Calculated properties

CdSnAs₂ (112̄0) surface (R3̄m), 4.0 Å slab / DFT (PBEsol) / mean nearest-neighbor separation: 2.521 angstrom / height difference between the highest and lowest nuclei in the film: 3.408 angstrom / closest atom–atom distance: 2.483 angstrom